Simulation summary

According to DFT-PBEsol, Y2GaTe in P63/mmc has a net moment of 0.00 μB/atom.